Formula & Space group & Case & Functional & Remark & Result & experiment \\
\hline
C1 In3 Ni9 & P4/mmm & - & MACE-MPA-0 (machine-learned potential) & - & lowest zone-center optical phonon frequency (negative if imaginary) 78.33 cm⁻¹ & - \\
Hg2 Mn3 O8 & C2/m & - & CHGNet 0.3.0 (machine-learned potential) & - & lowest zone-center optical phonon frequency (negative if imaginary) 40.29 cm⁻¹ & - \\
ZrPtS2Se2 & - & sheet, +1.5% biaxial strain in its plane & PET-OMat-S (machine-learned potential) & - & lowest zone-center optical phonon frequency (negative if imaginary) 44.82 cm⁻¹ & - \\
Se1 Te1 W1 & - & isolated sheet, in-plane strain: -2%, biaxial & Stillinger-Weber (force field) & - & lowest zone-center optical phonon frequency (negative if imaginary) 131.6 cm⁻¹ & - \\
Sr3TeO6 & R-3 & - & GGA-PBEsol & - & lowest zone-center optical phonon frequency (negative if imaginary) 92.51 cm⁻¹ & - \\
Al2 In1 Sb3 & I4̄m2 & - & GGA-PBEsol & - & lowest zone-center optical phonon frequency (negative if imaginary) 44.36 cm⁻¹ & - \\
Ba2SnGeF12 & C2/m & - & PET-MAD-S 1.6 (machine-learned potential) & - & lowest zone-center optical phonon frequency (negative if imaginary) -59.28 cm⁻¹ & - \\
greenockite (cadmium monosulfide) & - & +2.4% equibiaxial strain in (112̄0), other strain components zero & GGA-PBEsol & - & lowest zone-center optical phonon frequency (negative if imaginary) 47.08 cm⁻¹ & - \\
ordered Ga₀.₂₅Al₀.₇₅N & Pm & ε_biax = +2.25% in the (001) plane & GGA-PBEsol & - & lowest zone-center optical phonon frequency (negative if imaginary) 177.1 cm⁻¹; mean clamped-ion dielectric constant 4.940; static refractive index n(0) averaged over directions 2.223 & - \\
ZrTiO4 & I-4m2 & +2% biaxial strain in the (001) plane, other dimensions held & GGA-PBE & - & lowest zone-center optical phonon frequency (negative if imaginary) -244.6 cm⁻¹; mean clamped-ion dielectric constant 5.657 & - \\
Hg1 Pt3 & Pm3̄m & ε_biax = +0.8% in the (111) plane & r²SCAN & - & lowest zone-center optical phonon frequency (negative if imaginary) 91.90 cm⁻¹ & - \\
yttrium monoaluminate (YAlO₃) & R32 & - & MACE-MPA-0 (machine-learned potential) & - & lowest zone-center optical phonon frequency (negative if imaginary) 115.9 cm⁻¹ & - \\
L10 iron palladium & - & P = 5 GPa & GGA-PBEsol & - & lowest zone-center optical phonon frequency (negative if imaginary) 183.9 cm⁻¹ & - \\
ScN & P63mc & on the lattice of InN & DFT-LDA & - & lowest zone-center optical phonon frequency (negative if imaginary) 171.3 cm⁻¹ & - \\
ScIn2AlN4 & Cmmm & - & GGA-PBEsol & - & lowest zone-center optical phonon frequency (negative if imaginary) 101.4 cm⁻¹ & - \\
B20 CoSi & P213 & -0.5% biaxial strain in the (001) plane & PET-OMAD-S (machine-learned potential) & - & lowest zone-center optical phonon frequency (negative if imaginary) 188.6 cm⁻¹ & - \\
Cu2 Ni1 Sn1 & F4̄3m & - & GGA-PBE & - & lowest zone-center optical phonon frequency (negative if imaginary) 134.8 cm⁻¹ & - \\
niobium monophosphide (NbP) & I4₁md & ε_biax = -2% in the (001) plane & PET-MAD-S 1.6 (machine-learned potential) & - & lowest zone-center optical phonon frequency (negative if imaginary) 178.1 cm⁻¹ & - \\
ordered Ga₀.₅Al₀.₅P & R3m & - & GFN1-xTB (tight binding) & - & lowest zone-center optical phonon frequency (negative if imaginary) 82.42 cm⁻¹ & - \\
Cl3 Cu1 In2 & P3̄m1 & - & PET-OMat-S (machine-learned potential) & doubtful: it relaxed to a cell whose proportions differ from the given one's by over 8% & lowest zone-center optical phonon frequency (negative if imaginary) -64.39 cm⁻¹ & - \\
zinc-blende cadmium(II) telluride & F4̄3m & ε_biax = +1.5% in the (001) plane & Stillinger-Weber (force field) & - & lowest zone-center optical phonon frequency (negative if imaginary) 166.8 cm⁻¹ & - \\
Ge1 O8 Si1 Sn2 & Pmmm & - & BLYP & - & lowest zone-center optical phonon frequency (negative if imaginary) -153.6 cm⁻¹ & - \\
Hf5 N6 Ta1 & P2/m & - & PET-OMat-S (machine-learned potential) & - & lowest zone-center optical phonon frequency (negative if imaginary) 82.65 cm⁻¹ & - \\
Cu1 Ga1 S1 Te1 & R3m & uniaxially strained by +2% along [0001] & PBEsol+D3(BJ) & - & lowest zone-center optical phonon frequency (negative if imaginary) 53.01 cm⁻¹ & - \\
CrH2 & Fm-3m & - & GGA-PBE & not the ground state & lowest zone-center optical phonon frequency (negative if imaginary) 1110 cm⁻¹ & - \\
ordered Hf₀.₅Ti₀.₅O₂ & P2₁/c & uniaxially strained by +2% along [100] & GGA-PBEsol & - & lowest zone-center optical phonon frequency (negative if imaginary) -159.0 cm⁻¹ & - \\
CrB-type HfAl & - & - & r²SCAN & - & lowest zone-center optical phonon frequency (negative if imaginary) 92.06 cm⁻¹ & - \\
wurtzite zinc monosulfide & P6₃mc & - & GGA-PBEsol & - & lowest zone-center optical phonon frequency (negative if imaginary) 65.13 cm⁻¹; mean clamped-ion dielectric constant 5.990; static refractive index n(0) averaged over directions 2.447; Δn (ne − no) 0.025 & ZnS (phase not stated): refractive index 2.36 (at 600 nm); ZnS (wurtzite, P63mc): size of the birefringence 0.02; ZnS (zincblende, F-43m): electronic permittivity 5 \\
F2 Hf1 N2 Zr1 & P4̄m2 & uniaxially strained by +2% along [110] & GGA-PBEsol & - & lowest zone-center optical phonon frequency (negative if imaginary) 95.79 cm⁻¹; mean clamped-ion dielectric constant 6.467 & - \\
Cd2 Mg2 Se7 Zn3 & R3m & - & RPBE & - & lowest zone-center optical phonon frequency (negative if imaginary) 24.45 cm⁻¹ & - \\
Ga2 S2 Se1 & Imm2 & ε_biax = +2.4% in the (100) plane & GGA-PBEsol & - & lowest zone-center optical phonon frequency (negative if imaginary) 41.62 cm⁻¹ & - \\
beta-moly disilicide & P6₂22 & - & GGA-PBEsol & - & lowest zone-center optical phonon frequency (negative if imaginary) 193.5 cm⁻¹ & - \\